First-principles data

BaMgF4 in Cmcm
functional: r2SCAN+U, scaled to measurement
energy of Mn²⁺'s emission from r2SCAN+U: 1.82 eV

CuGeAsTe in Pca21, (010) surface plane
functional: r²SCAN
ionization energy: 4.5 eV

VTa16Ba7O48 in P-31m
functional: r2SCANh
formation energy: -3.2 eV per atom

tau7-Al3Fe2Si3
functional: r²SCAN
shear modulus: 100 GPa
Young's modulus: 248 GPa

columbite nickel(II) niobate
functional: r2SCAN+U
bulk modulus: 166 GPa

EuTl3 in P63/mmc
functional: r2SCAN+rVV10
bulk modulus: 41 GPa

SrAcIn in P63/mmc
functional: r²SCAN
volume: 37 Å³ per atom

ZnRhBa2 in P63/mmc, (0001) surface plane
functional: r2SCAN+rVV10
work function: 2.5 eV